First-principles data

crystal & space group & system & functional & remark & result \\
\hline
LaSiO$_2$N & P4/mmm, #123 & temperature: 300, grain: 20 & Boltzmann equation in the hybrid HSE06 & - & average lattice thermal conductivity at room temperature from the Boltzmann transport equation (HSE06) 11.01 W/m·K; lowest directional lattice thermal conductivity at room temperature from the Boltzmann transport equation with HSE06 10.42 W/m·K; lattice thermal conductivity anisotropy ratio κ$_{max}$/κ$_{min}$ at room temperature (BTE, HSE06) 1.17; HSE06-BTE average phonon linewidth normalized by frequency at room temperature 3.10 %; off-diagonal share of the lattice thermal conductivity at room temperature in an HSE06 BTE calculation 5.00 %; orientation-averaged phonon thermal conductivity at room temperature for a crystallite size of 20 nm, calculated with the HSE06 hybrid functional 6.1 W/m·K \\
LiMgCr(PO$_4$)$_2$ & Cm, #8 & temperature: 300 & Boltzmann equation in the hybrid HSE06 & without scattering by spins & average lattice thermal conductivity at room temperature from the Boltzmann transport equation (HSE06) 7.81 W/m·K; lowest directional lattice thermal conductivity at room temperature from the Boltzmann transport equation with HSE06 5.00 W/m·K; lattice thermal conductivity anisotropy ratio κ$_{max}$/κ$_{min}$ at room temperature (BTE, HSE06) 1.88 \\
gallium antimonate & Cmmm, #65 & temperature: 300 & Boltzmann equation in the hybrid HSE06 & - & average lattice thermal conductivity at room temperature from the Boltzmann transport equation (HSE06) 33.16 W/m·K; smallest principal value of the lattice thermal conductivity tensor at room temperature (HSE06) 17.8 W/m·K; lattice thermal conductivity anisotropy ratio κ$_{max}$/κ$_{min}$ at room temperature (BTE, HSE06) 2.50; HSE06-BTE average phonon linewidth normalized by frequency at room temperature 0.95 %; off-diagonal share of the lattice thermal conductivity at room temperature in an HSE06 BTE calculation 0.78 % \\
Ba$_2$CdSe$_3$ & Pnma, #62 & temperature: 300 & Boltzmann equation in the hybrid HSE06 & - & average lattice thermal conductivity at room temperature from the Boltzmann transport equation (HSE06) 1.01 W/m·K; lowest directional lattice thermal conductivity at room temperature from the Boltzmann transport equation with HSE06 0.71 W/m·K; lattice thermal conductivity anisotropy ratio κ$_{max}$/κ$_{min}$ at room temperature (BTE, HSE06) 2.03; HSE06-BTE average phonon linewidth normalized by frequency at room temperature 2.29 %; off-diagonal share of the lattice thermal conductivity at room temperature in an HSE06 BTE calculation 13.63 % \\
Be$_3$GeS$_5$ & C222$_1$, #20 & temperature: 300, grain: 20 & Boltzmann equation in the hybrid HSE06 & - & average lattice thermal conductivity at room temperature from the Boltzmann transport equation (HSE06) 23.81 W/m·K; lowest directional lattice thermal conductivity at room temperature from the Boltzmann transport equation with HSE06 21.94 W/m·K; lattice thermal conductivity anisotropy ratio κ$_{max}$/κ$_{min}$ at room temperature (BTE, HSE06) 1.14; HSE06-BTE average phonon linewidth normalized by frequency at room temperature 0.50 %; off-diagonal share of the lattice thermal conductivity at room temperature in an HSE06 BTE calculation 2.00 %; orientation-averaged phonon thermal conductivity at room temperature for a crystallite size of 20 nm, calculated with the HSE06 hybrid functional 4.6 W/m·K \\
Ba4LuYGa2O10 & P-1 & temperature: 300 & Boltzmann equation in the hybrid HSE06 & - & average lattice thermal conductivity at room temperature from the Boltzmann transport equation (HSE06) 1.83 W/m·K; lowest directional lattice thermal conductivity at room temperature from the Boltzmann transport equation with HSE06 1.54 W/m·K; lattice thermal conductivity anisotropy ratio κ$_{max}$/κ$_{min}$ at room temperature (BTE, HSE06) 1.32; mean fractional phonon linewidth ⟨Γ/ω⟩ at room temperature from HSE06 3.9 %; off-diagonal share of the lattice thermal conductivity at room temperature in an HSE06 BTE calculation 23.83 % \\
ZnIn$_3$SnP$_5$ & C222, #21 & temperature: 300 & Boltzmann equation in the hybrid HSE06 & - & average lattice thermal conductivity at room temperature from the Boltzmann transport equation (HSE06) 35.11 W/m·K; lowest directional lattice thermal conductivity at room temperature from the Boltzmann transport equation with HSE06 30.93 W/m·K; lattice thermal conductivity anisotropy ratio κ$_{max}$/κ$_{min}$ at room temperature (BTE, HSE06) 1.22; mean fractional phonon linewidth ⟨Γ/ω⟩ at room temperature from HSE06 0.3 % \\
Al$_4$GeO$_8$ & P$\bar{4}$m2, #115 & temperature: 300 & Boltzmann equation in the hybrid HSE06 & - & average lattice thermal conductivity at room temperature from the Boltzmann transport equation (HSE06) 33.30 W/m·K; lowest directional lattice thermal conductivity at room temperature from the Boltzmann transport equation with HSE06 30.87 W/m·K; lattice thermal conductivity anisotropy ratio κ$_{max}$/κ$_{min}$ at room temperature (BTE, HSE06) 1.12; HSE06-BTE average phonon linewidth normalized by frequency at room temperature 0.65 %; off-diagonal share of the lattice thermal conductivity at room temperature in an HSE06 BTE calculation 1.01 % \\
cristobalite-like boron phosphate & - & temperature: 300 & Boltzmann equation in the hybrid HSE06 & - & average lattice thermal conductivity at room temperature from the Boltzmann transport equation (HSE06) 49.63 W/m·K; lowest directional lattice thermal conductivity at room temperature from the Boltzmann transport equation with HSE06 42.94 W/m·K; lattice thermal conductivity anisotropy ratio κ$_{max}$/κ$_{min}$ at room temperature (BTE, HSE06) 1.23; HSE06-BTE average phonon linewidth normalized by frequency at room temperature 0.70 %; off-diagonal share of the lattice thermal conductivity at room temperature in an HSE06 BTE calculation 0.41 % \\
LiPN$_2$ & I$\bar{4}$2d, #122 & temperature: 300 & Boltzmann equation in the hybrid HSE06 & - & average lattice thermal conductivity at room temperature from the Boltzmann transport equation (HSE06) 43.59 W/m·K; smallest principal value of the lattice thermal conductivity tensor at room temperature (HSE06) 42.3 W/m·K; lattice thermal conductivity anisotropy ratio κ$_{max}$/κ$_{min}$ at room temperature (BTE, HSE06) 1.09; HSE06-BTE average phonon linewidth normalized by frequency at room temperature 0.52 %; off-diagonal share of the lattice thermal conductivity at room temperature in an HSE06 BTE calculation 0.94 % \\
Rb2YF5 & Pnma & temperature: 300 & Boltzmann equation in the hybrid HSE06 & - & average lattice thermal conductivity at room temperature from the Boltzmann transport equation (HSE06) 0.84 W/m·K; lowest directional lattice thermal conductivity at room temperature from the Boltzmann transport equation with HSE06 0.62 W/m·K; lattice thermal conductivity anisotropy ratio κ$_{max}$/κ$_{min}$ at room temperature (BTE, HSE06) 1.94; mean fractional phonon linewidth ⟨Γ/ω⟩ at room temperature from HSE06 7.1 %; HSE06 coherence fraction κ$_C$/(κ$_P$ + κ$_C$) at room temperature 40 % \\
ZnIn2SnP4 & P-42m & temperature: 300 & Boltzmann equation in the hybrid HSE06 & - & average lattice thermal conductivity at room temperature from the Boltzmann transport equation (HSE06) 44.21 W/m·K; lowest directional lattice thermal conductivity at room temperature from the Boltzmann transport equation with HSE06 44.05 W/m·K; lattice thermal conductivity anisotropy ratio κ$_{max}$/κ$_{min}$ at room temperature (BTE, HSE06) 1.01; mean fractional phonon linewidth ⟨Γ/ω⟩ at room temperature from HSE06 0.4 %; off-diagonal share of the lattice thermal conductivity at room temperature in an HSE06 BTE calculation 0.11 % \\